DFT results

crystal; symmetry; case; method; remark; result
KGaPo2; I4/mcm; (101) surface, 8.2 Å film; HSE12; -; calculated smallest valence-to-conduction band gap at the same k-point 2.134 eV
In₄AlP₂As₃; P1; Ge_In center (site 2 of 4), 1 in 12; HLE16; -; "calculated maximum gap around the Fermi energy 0.418 eV; calculated HOMO-LUMO gap 0.000 eV"
PdSn(110) surface; Pnma; 5.0 Å film; GGA-PBEsol; doubtful; electronic DOS in a window of about ±0.2 eV centered on the Fermi energy 0.333 states/eV per atom
2H-MoSe₂; -; Na_Mo center, 1 in 8; GGA-PBEsol; doubtful: the moment doesn't fit the electron count, so bands are partly filled on this k-mesh; "total spin magnetic moment of the cell 1.737 μB; largest on-site spin moment 0.470 μB"
MnCoSn4; -; (100) film, about 10 Å thick; HSE06; doubtful; work function φ 4.24 eV
α-MoB2; P6/mmm; Gd substituting for Mo, 1 in 8; GGA-PBEsol; -; "electronic DOS in a window of about ±0.4 eV centered on the Fermi energy 0.437 states/eV per atom; degree of spin polarisation around E_F -1.48 %; total spin magnetic moment of the cell 6.272 μB; largest on-site spin moment 6.635 μB"
RbAgI2; I-4m2; -; GGA-PBEsol; -; m_e* 0.23 m_0
TaPdCu4; F-43m; neutral Cu vacancy, 24-atom cell, from the pure elements; HSE06; doubtful: it includes the strain energy of another functional's geometry; ΔE_f 0.67 eV
Y₂Ir₆B; Fm3̄m; -; r²SCAN; -; volume per atom 15.3 Å3/atom
SnPtO₄; C2/m; -; sX-LDA; doubtful; hole effective mass m_h* harmonically averaged over directions 1.926 m_0
Ge₂Si₂C; Imm2; -; GGA-PBEsol; -; bulk modulus K 106 GPa
Mn₂Hg₅(100) surface; P4/mbm; 9.7 Å film; GGA-PBEsol; -; γ_surf 0.70 J/m2
SrAgIn₂; Cmcm; Ag_In× center, 32-atom cell, from the pure elements; MACE-MPA-0 (machine-learned potential); -; ΔE_f 0.19 eV
Ca₂Rh₂SnSiN₂; P2₁/m; -; PET-OMAD-S (machine-learned potential); -; "Hill-averaged shear modulus G_H 34.41 GPa; isotropic Young's modulus in the Voigt–Reuss–Hill (VRH) scheme 91.85 GPa; ω_max(Γ) of the simulation cell 902.9 cm^-1; ν_H 0.335; speed of sound (longitudinal, polycrystalline) 4.979 km/s; transverse sound velocity v_t of the polycrystalline aggregate 2.481 km/s"
wurtzite CuH(112̄0) surface; -; 8.5 Å film; LDA; -; IP 4.81 eV
Zr₁₀FeSb₅; C2; -; BEEF-vdW; -; "electronic DOS in a window of about ±0.4 eV centered on the Fermi energy 0.876 states/eV per atom; degree of spin polarisation around E_F -0.08 %; largest on-site spin moment 2.087 μB"
CaZnGe; P-62m; (10-10) surface, 11.9 Å film; LDA; -; work function φ 2.74 eV
Ba₃SrPt₃(112̄0) surface; R3̄; 9.3 Å film; GGA-PBEsol; -; electronic DOS in a window of about ±0.2 eV centered on the Fermi energy 0.550 states/eV per atom
Na₄MgGe₂Se₆; C2; K_Na center (site 4 of 4), 1 in 8; MS-PBEl; doubtful: it includes the strain energy of another functional's geometry; substitution energy 0.07 eV
FeCo₂Al₈; Immm; -; TM; not the ground state; "electronic DOS in a window of about ±0.4 eV centered on the Fermi energy 0.276 states/eV per atom; degree of spin polarisation around E_F 9.49 %; largest on-site spin moment 0.999 μB"
MnRh6SiAs3; P-6m2; neutral As-on-Rh antisite (4-fold site), 33-atom cell, from the pure elements; GGA-PBEsol; -; ΔE_f 2.99 eV
Nb2WS6; C2/m; sheet, 1 layer; r²SCAN+D3(BJ); -; energy of cleavage 0.46 J/m2
TaNbWVS8; Pmm2; -; r²SCAN+D3(BJ); -; mean interatomic distance between niobium and its 6 nearest neighbouring atoms 2.457 Å
Ru3B; Cmcm; (110) surface, 13.3 Å film; optB88-vdW; -; electronic DOS in a window of about ±0.2 eV centered on the Fermi energy 0.958 states/eV per atom